LaNi5Zn7 [Imm2] / r2SCAN meta-GGA / elastic tensor component C11 215 GPa / elastic tensor component C12 83.0 GPa / elastic tensor component C13 76.1 GPa / elastic tensor component C22 239 GPa / elastic tensor component C23 56.8 GPa / elastic tensor component C33 229 GPa
La6SbAs3Te2 [C2/m] / r2SCAN+rVV10 / elastic tensor component C46 -10.4 GPa
Co7Pd [Fm-3m] / r2SCAN meta-GGA / elastic tensor component C11 262 GPa / elastic tensor component C12 172 GPa / elastic tensor component C44 142 GPa
C13H12N2O3 [P-1] / r2SCAN+rVV10 / elastic tensor component C45 -1.4 GPa / elastic tensor component C46 -2.6 GPa / elastic tensor component C56 -1.6 GPa